{"formula": "ramsdellite titanium dioxide", "case": "Re_Ti center, site fraction 1/8", "xc": "r2SCAN+rVV10", "substitution energy [eV]": 5.90}
{"formula": "Mg2RhAl4Ge2", "sg": "C2/m", "case": "Zn_Al center, site fraction 1/16", "xc": "HSE", "remark": "doubtful: it includes the strain energy of another functional's geometry", "substitution energy [eV]": 0.18}
{"formula": "cubic strontium germanate", "case": "Ta_Sr center, site fraction 1/8", "xc": "r2SCAN+SOC", "remark": "doubtful: it includes the strain energy of another functional's geometry", "substitution energy [eV]": 3.89}
{"formula": "La2W2O9", "sg": "P-1", "case": "As_W center (5-fold site), site fraction 1/4", "xc": "r2SCAN+rVV10", "remark": "doubtful: it includes the strain energy of another functional's geometry", "substitution energy [eV]": 5.36}
{"formula": "Be2HgZn3Te6", "sg": "Cm", "case": "Cl substituting for Te (site 6 of 6), 1 in 18", "xc": "GGA-PBEsol", "remark": "doubtful", "substitution energy [eV]": 0.68}
{"formula": "ScInS2", "sg": "R-3m", "case": "Zn substituting for In, 1 in 7", "xc": "DFT-LDA", "remark": "doubtful: it includes the strain energy of another functional's geometry", "substitution energy [eV]": 1.32}
{"formula": "Pb8SSe6Te", "sg": "Cmmm", "case": "Cl_Se center (site 2 of 2), site fraction 1/12", "xc": "GGA-PBEsol", "substitution energy [eV]": -0.32}
{"formula": "Co3Si", "sg": "P63/mmc", "case": "Cd_Co center, site fraction 1/18", "xc": "r²SCAN", "substitution energy [eV]": 2.39}
{"formula": "strontium chromate", "sg": "I41/a", "case": "W_Cr center, site fraction 1/4", "xc": "GGA-PBEsol", "substitution energy [eV]": -1.51}
{"formula": "RbBeCl3", "sg": "C2/m", "case": "Ba_Rb center, site fraction 1/6", "xc": "r2SCAN+D4", "substitution energy [eV]": 1.31}
{"formula": "SrIn5", "sg": "F-43m", "case": "Ag substituting for In (6-fold site), 1 in 20", "xc": "r2SCAN+D3(BJ)-ATM", "remark": "doubtful", "substitution energy [eV]": 0.04}
{"formula": "pyrochlore gadolinium titanate", "case": "Sr_Gd center, site fraction 1/8", "xc": "SevenNet-l3i5 (machine-learned potential)", "substitution energy [eV]": 2.92}
{"formula": "AgCuCdGeSe4", "sg": "I-4", "case": "Au_Cd center, site fraction 1/4", "xc": "r2SCAN+rVV10+SOC", "remark": "doubtful: it includes the strain energy of another functional's geometry", "substitution energy [eV]": 1.79}
{"formula": "CsRbAs3", "sg": "Fmmm", "case": "K_Cs center, site fraction 1/6", "xc": "PET-OMat-S (machine-learned potential)", "substitution energy [eV]": 0.24}
{"formula": "Ir2Si", "sg": "Pnma", "case": "Sn_Si center, site fraction 1/8", "xc": "GGA-PBEsol", "substitution energy [eV]": 2.34}
{"formula": "Fe11Si5", "sg": "Pm-3m", "case": "Co_Fe center (next to 3 Fe and 5 Si), site fraction 1/22", "xc": "GGA-PBEsol", "substitution energy [eV]": -0.14}